Task: estimate the DFT (LDA) result for orthorhombic GeO₄Zr (Cmmm) (+1% strain applied along the [100] axis).
Answer: strain energy Es 1.146 meV/atom and σ_uniaxial (tensile > 0) 3.391 GPa

Q: What does MACE-MPA-0 (machine-learned potential) give for tetragonal CoNiSi₄ (I4₁/amd) (-1.6% strain applied along the [110] axis)?
A: The strain energy Es is 2.026 meV/atom and the σ_uniaxial (tensile > 0) is -3.061 GPa.

Task: estimate the GFN1-xTB (tight binding) result for rhombohedral AlGa₃P₄ (R3m) (+2.4% (0001) biaxial strain, out-of-plane dimension fixed).
Answer: strain energy Es 12.68 meV/atom and mean in-plane stress (negative in compression) 3.596 GPa

Task: estimate the SevenNet-l3i5 (machine-learned potential) result for cubic O₂Th (+2% (001) biaxial strain, out-of-plane dimension fixed).
Answer: strain energy Es 16.25 meV/atom and mean in-plane stress (negative in compression) 8.469 GPa

Q: What does PET-MAD-S 1.6 (machine-learned potential) give for naquite (FeSi) (+1% isotropic strain within the (111) plane)?
A: The strain energy Es is 3.109 meV/atom and the mean in-plane stress (negative in compression) is 4.503 GPa.

Q: What does SevenNet-0 (machine-learned potential) give for Ti3Ni3Al2 (Pm) (+2% biaxial strain in the (001) plane, other dimensions held)?
A: The strain energy Es is 10.08 meV/atom and the mean in-plane stress (negative in compression) is 5.570 GPa.

Q: What does MACE-MPA-0 (machine-learned potential) give for orthorhombic IrO₄Ti (Pmmm) (+2% strain applied along the [010] axis)?
A: The strain energy Es is 4.199 meV/atom and the σ_uniaxial (tensile > 0) is 6.050 GPa.

Task: estimate the WC result for rhombohedral Hg₂S₆SeZn₅ (R3m) (-2.25% (0001) biaxial strain, out-of-plane dimension fixed).
Answer: strain energy Es 10.76 meV/atom and mean in-plane stress (negative in compression) -3.792 GPa

Q: What does vdW-DF-cx give for tetragonal O₂PbZn (P4mm) (+0.8% strain applied along the [110] axis) (remark: doubtful: it relaxed to a cell whose proportions differ from the given one's by over 8%)?
A: The strain energy Es is 0.589 meV/atom and the σ_uniaxial (tensile > 0) is 1.626 GPa.

Q: What does DFT-PBEsol give for orthorhombic NiPdSn₂ (Pmc2₁) (-3% strain applied along the [010] axis) (remark: doubtful)?
A: The strain energy Es is 2.111 meV/atom.

Task: estimate the EAM (force field) result for orthorhombic Al₇CoTi₄ (Imm2) (-4.5% isotropic strain within the (001) plane).
Answer: strain energy Es 23.75 meV/atom and mean in-plane stress (negative in compression) -5.438 GPa

Q: What does PET-OMat-S (machine-learned potential) give for tetragonal CoNi₂RuSi₈ (P4mm) (+1% isotropic strain within the (001) plane)?
A: The strain energy Es is 0.947 meV/atom and the mean in-plane stress (negative in compression) is 1.126 GPa.

Q: What does MACE-MPA-0 (machine-learned potential) give for Ti5Al2C3 (R-3m) (+3% biaxial strain in the (0001) plane)?
A: The strain energy Es is 25.12 meV/atom and the mean in-plane stress (negative in compression) is 9.590 GPa.

Task: estimate the DFT (LDA) result for trigonal CdHgSSe (P3m1) (-1.5% strain applied along the [112̄0] axis).
Answer: strain energy Es 0.647 meV/atom and σ_uniaxial (tensile > 0) -0.532 GPa

Q: What does DFT (LDA) give for trigonal S₂V (P3̄m1) (+1.2% isotropic strain within the (0001) plane) (remark: doubtful: it includes the strain energy of another functional's geometry)?
A: The strain energy Es is 9.081 meV/atom.

Task: estimate the MACE-MPA-0 (machine-learned potential) result for tetragonal As₂Fe₂K (I4/mmm) (-1.5% strain applied along the [110] axis).
Answer: strain energy Es 1.336 meV/atom and σ_uniaxial (tensile > 0) -1.440 GPa